Simulation summary

compound, symmetry, system, theory, result
ordered Ta0.75Nb0.25N, Imm2, +0.5% equibiaxial strain in (010), PBEsol, density of states N(E) averaged over approximately E_F ± 0.2 eV 0.051 states/eV per atom; energy relative to the unstrained structure 1.256 meV per atom; mean biaxial stress (tension positive) 3.993 GPa
V5Ru3, P4/mmm, -, vdW-DF3-opt2, density of states N(E) averaged over approximately E_F ± 0.2 eV 1.107 states/eV per atom
NbRh, Cmmm, -, LAK, density of states N(E) averaged over approximately E_F ± 0.2 eV 0.858 states/eV per atom; average electron speed at the Fermi level 4.012 10⁵ m/s
Al3Ag2Cu2, I4mm, -, r2SCAN, density of states N(E) averaged over approximately E_F ± 0.2 eV 0.281 states/eV per atom
Sr2Pd3CuBi4, P-4m2, -0.8% uniaxial strain along [100], optB86b-vdW, density of states N(E) averaged over approximately E_F ± 0.2 eV 0.451 states/eV per atom
Ti2GaC MAX phase, P63/mmc, -, vdW-DF3-opt2, density of states N(E) averaged over approximately E_F ± 0.2 eV 0.352 states/eV per atom
V5Ga4, I4/mmm, -, rMS-RPBEl, density of states N(E) averaged over approximately E_F ± 0.2 eV 0.483 states/eV per atom
Gd2Au2In, P4/mbm, -, PBEsol, density of states N(E) averaged over approximately E_F ± 0.2 eV 0.743 states/eV per atom; VRH shear modulus G 33.49 GPa; E_Hill 88.92 GPa; stiffness matrix element C11 122.5 GPa; stiffness matrix element C12 66.71 GPa; stiffness matrix element C13 72.35 GPa